Calculated properties

At the r²SCAN level, Ge₂Ir₂La (#129) shows an energy of formation of -0.87 eV per atom.

According to r²SCAN+rVV10, Hf₂NaPd₅Th (#129) has an energy of formation of -0.63 eV per atom.

At the r²SCAN level, MgRh₂Te₄ (#12) shows an energy of formation of -0.56 eV per atom.

According to r²SCAN+rVV10, ClGaO (#29) has an energy of formation of -1.80 eV per atom.

At the HSE06+D3 level, Al2CO (I-42d) shows an energy of formation of -1.33 eV per atom.

At the r²SCAN level, AlNbO₆Ra₂ (#225) shows an energy of formation of -3.09 eV per atom.

According to r²SCAN+rVV10, P₂Ru₂Th (#139) has an energy of formation of -1.09 eV per atom.

At the r²SCAN+rVV10 level, cubic antiperovskite Ba₃OSn shows an energy of formation of -1.67 eV per atom.